Simulation summary

Task: estimate the r²SCAN result for MnCoAl [P-3m1].
Answer: V/N 12.4 Å^3/atom

Q: What does r²SCAN+U give for Co$_{3}$ZrO$_{5}$ [P2$_{1}$/m]?
A: The max. atomic moment is 2.58 μB, the magnetic polarization J is 0.00 T and the E(lowest non-FM order) − E(FM) is -39 meV per magnetic atom.

Q: What does r²SCAN give for La5SnSi2O [I4/mcm]?
A: The net spin moment is 0.00 Bohr magnetons per atom.

Task: estimate the PBEsol result for Nb$_{12}$Mn$_{3}$Fe [Fm-3].
Answer: rigidity modulus 58 GPa and elastic modulus 158 GPa

Q: What does r²SCAN give for hexagonal Li3P [P63/mmc]?
A: The rigidity modulus is 36 GPa and the elastic modulus is 84 GPa.

Q: What does r²SCAN+rVV10 give for La$_{2}$Yb$_{2}$Te$_{5}$ [P2$_{1}$/m]?
A: The V/N is 33.4 Å^3/atom.

Q: What does r²SCAN give for Ba$_{2}$LaBiNi$_{2}$Ru$_{2}$O$_{12}$ [R-3]?
A: The B$_{0}$ is 144 GPa.

Task: estimate the r²SCAN+DMFT at 600 K, paramagnetic result for K$_{2}$Nb$_{5}$O$_{9}$ [P4/mmm] (double counting: following, bands: r2scan, kelvin: 600).
Answer: DMFT spectral gap in the paramagnetic state 0.0 eV, DMFT mass enhancement 1/Z 1.12, Sommerfeld coefficient γ per formula unit from DMFT 10.3 mJ/(mol K²), largest long-time local moment (z component, paramagnetic DMFT) 0.13 μB and largest instantaneous local magnetic moment along one axis from DMFT 1.54 μB

Task: estimate the the learned potential PET-MAD, at its own relaxed structure and not DFT's result for Ti3Ga13Si6 [Cmmm].
Answer: volume after relaxation with a machine learning potential 17.53 Å^3/atom, formation energy from a machine learning potential at its own optimized geometries -0.172 eV/atom and MLIP energy above competing phases (MLIP-relaxed structures) 53 meV per atom

Q: What does r²SCAN+rVV10 give for KLi2AlSi4O10F2 [C2]?
A: The net spin moment is 0.00 Bohr magnetons per atom.

Q: What does r²SCAN give for Co$_{3}$O$_{2}$F$_{4}$ [P4$_{2}$/mnm]?
A: The V/N is 10.6 Å^3/atom.

Q: What does HSE06 give for Ti3SiO8 [C2/c]?
A: The bulk modulus K at the HSE06 level is 256 GPa, the shear modulus calculated with the HSE06 hybrid functional is 117 GPa and the Young's modulus calculated with HSE06 is 305 GPa.

Task: estimate the r²SCAN+rVV10 result for the (10-10) surface of tripotassium arsenide [P6$_{3}$/mmc].
Answer: surface energy γ 0.27 J m⁻²

Q: What does r²SCAN give for W9Si [P4/mmm]?
A: The D$_{calc}$ is 18.00 g/cc, the formation energy with respect to competing phases is 111 meV per atom, the atomisation energy per atom is 7.57 eV/atom and the DOS at E$_{F}$ is 0.34 per eV per atom.

Q: What does r²SCAN give for Cr₃ZnB [P-4m2, No. 115]?
A: The max. atomic moment is 2.81 μB, the magnetic polarization J is 0.00 T and the magnitude of the spin polarization at the Fermi level is 0.00 %.

Task: estimate the rev-vdW-DF2 result for Cs$_{2}$RbI$_{2}$ [Cmcm].
Answer: V/N 54.4 Å^3/atom

Task: estimate the r²SCAN result for Ti$_{2}$VCoZnSi [Cmcm].
Answer: V/N 13.9 Å^3/atom

Task: estimate the r²SCAN+rVV10 result for Ag$_{2}$PtMoTe$_{6}$ [P-6].
Answer: D$_{calc}$ 8.14 g/cc, formation energy with respect to competing phases 67 meV per atom, atomisation energy per atom 3.53 eV/atom and DOS at E$_{F}$ 0.51 per eV per atom

Q: What does r²SCAN give for Ca$_{2}$Mg$_{4}$NiS$_{7}$ [R-3m]?
A: The V/N is 18.6 Å^3/atom.

Task: estimate the HSE06 result for RbNaMn2P2 [P4/nmm].
Answer: calculated energy gap 1.78 eV

Task: estimate the r²SCAN result for Sb(TeO$_{3}$)Cl [R32].
Answer: net spin moment 0.00 Bohr magnetons per atom

Q: What does r²SCAN+DMFT at 600 K with a fixed double counting, paramagnetic give for NbFeBe$_{4}$ [F-43m] (double counting: fixed, bands: r2scan, kelvin: 600)?
A: The DMFT spectral gap in the paramagnetic state is 0.0 eV, the DMFT mass enhancement 1/Z is 1.19, the Sommerfeld coefficient γ per formula unit from DMFT is 7.3 mJ/(mol K²), the largest long-time local moment (z component, paramagnetic DMFT) is 0.16 μB and the largest instantaneous local magnetic moment along one axis from DMFT is 1.74 μB.

Q: What does r²SCAN give for Mn$_{3}$Pt [P6$_{3}$/mmc]?
A: The max. atomic moment is 3.95 μB, the magnetic polarization J is 0.73 T, the magnitude of the spin polarization at the Fermi level is 22 % and the E(lowest non-FM order) − E(FM) is -209 meV per magnetic atom.
Experimentally, Mn3Pt (phase not stated) has an ordered moment of 3 μB (for Mn, 77 K, atomically ordered).

Task: estimate the r²SCAN result for the (1 1 0) surface of Fe$_{2}$GeO$_{5}$ [P2/m] (remark: may be polar).
Answer: surface energy γ 1.05 J m⁻²

Task: estimate the r²SCAN result for Nb$_{6}$Mn$_{6}$BeSi$_{3}$As$_{2}$ [P321].
Answer: B$_{0}$ 158 GPa

Q: What does r²SCAN+rVV10 give for Zr$_{2}$OSe$_{3}$ [P2$_{1}$/m]?
A: The D$_{calc}$ is 5.97 g/cc, the formation energy with respect to competing phases is 129 meV per atom and the atomisation energy per atom is 5.82 eV/atom.

Task: estimate the r²SCAN result for the (3 3 1) surface of FeCo$_{2}$Zn [Fm-3m].
Answer: surface energy γ 2.31 J m⁻²

Task: estimate the DD-RSH-CAM with spin-orbit coupling result for AcS2 [C2/m].
Answer: calculated energy gap 2.08 eV

Q: What does r²SCAN+U give for Cu$_{3}$WO$_{5}$ [Pc]?
A: The V/N is 11.7 Å^3/atom.

Q: What does r²SCAN give for Ba$_{2}$LuO$_{3}$(O$_{2}$) [P4/mmm]?
A: The D$_{calc}$ is 5.84 g/cc, the formation energy with respect to competing phases is 310 meV per atom, the atomisation energy per atom is 5.25 eV/atom and the DOS at E$_{F}$ is 0.20 per eV per atom.

Task: estimate the r²SCANh result for NaCa$_{2}$YFe$_{2}$Nb$_{2}$O$_{12}$ [Cc].
Answer: max. atomic moment 3.95 μB, magnetic polarization J 0.00 T and E(lowest non-FM order) − E(FM) -139 meV per magnetic atom

Task: estimate the r²SCAN result for Sc$_{7}$N [P-3m1].
Answer: formation energy from the elements -0.54 eV/atom